Computed values

A Li–Li defect pair (Li(Mg)–Li(Mg)) in MgO (lowest-energy structure taken separately for each charge) was studied in DFT-HSE06 (remark: the supercell may bias an open shell's anisotropy; not checked against measurements), where its change in formation energy at a hydrostatic volume change of -1.5% (charge -1, Fermi level at the valence band top) equals 8 meV, its change in formation energy at a hydrostatic volume change of +1.5% (charge -1, Fermi level at the valence band top) equals -16 meV, its change in formation energy at -2% biaxial strain in the (001) plane in the most favourable orientation (charge -1, Fermi level at the valence band top) equals -72 meV, its change in formation energy at +2% biaxial strain in the (001) plane in the most favourable orientation (charge -1, Fermi level at the valence band top) equals -96 meV, its change in formation energy at -1% strain under uniaxial stress along [110] in the most favourable orientation (charge -1, Fermi level at the valence band top) equals -65 meV and its change in formation energy at +1% strain under uniaxial stress along [110] in the most favourable orientation (charge -1, Fermi level at the valence band top) equals -85 meV.
Within HSE06 on r2SCAN+rVV10 geometries, polar orthorhombic (Pca21) HfO₂ with Ho on 6.25% of the cation sites and compensating vacancies on 1.56% of the O sites (σ = 0, single SQS configuration, Hf₃₀Ho₂O₆₃) (remark: not checked against measurements; 4f levels left out) is found to have a calculated band gap (counting any defect levels) of 4.9 eV.
Within optB88-vdW//rev-vdW-DF2, the reaction Al(CH3CH(CH2)CH3)2(iPr-amd)* → Al(CH3CH(CH2)CH3)(iPr-amd)* + CH3CH(CH2)CH3* on Al-terminated NiAl(100) (iPr-amd: N,N'-diisopropylacetamidinate) (remark: this method puts whole depositions too far uphill) is found to have a reaction energy (each species adsorbed separately) of -1.31 eV.
Within DFT-r2SCAN, a lattice Ga atom given an initial recoil energy in ordered In₀.₅Ga₀.₅As (CuAu-ordered ZB, 4 As neighbours, 144 atoms, 0 K, ER = 8.29 eV along [-0.75 1 0.93], 65° from the nearest bond, 2.0 Å impact parameter at the In atom 3.6 Å ahead, single run) (remark: not checked against measurements) is found to have a potential energy over the perfect crystal's (at the trajectory's highest frame) of 7.15 eV.
An O atom (bonded to 1 In and 2 Ga at 1.81 to 2.17 Å) in a-InGaZnO (In:Ga:Zn = 2:3:1) (defect-free, melt-quenched sample 5) was studied in r2SCAN with semicore states (remark: such values missed their lab check; a learned potential made the glass), where its quadrupole coupling C_Q of ¹⁷O equals 5.92 MHz.
a freestanding ZrO₂ membrane with (101) faces and 8 cation layers, derived from the polar oIII polymorph (Pca2_1) (in-plane lattice biaxially strained by +3%, c is the polar axis, negative face decorated with H⁺ and positive face with OH⁻, each at 1 per 39 Å²) was studied in HSE06 on r2SCAN+rVV10 geometries (remark: not checked against measurements; the bare film is only metastable; sensitive to the arrangement of H), where its change in ionisation energy from the bare film (from the bulk band edge, mean of both faces) equals 0.40 eV.
Within LAK on r2SCAN geometries, a Ga atom (bonded to 5 O at 1.86 to 2.13 Å) in amorphous GaZnO_x (Ga/Zn = 1/2) (defect-free, melt-quenched sample 4) (remark: such values missed their lab check; a learned potential made the glass) is found to have a quadrupole coupling C_Q of ⁷¹Ga of -10.5 MHz.
Within binary-encounter-Bethe (BEB) theory on Hartree-Fock orbitals with an ωB97M-V threshold, gaseous AlMe(NHtBu) (name: (tert-butylamido)(methyl)aluminium) (remark: this method missed its lab check) is found to have a peak total electron-impact ionization cross section of 19.1 Å².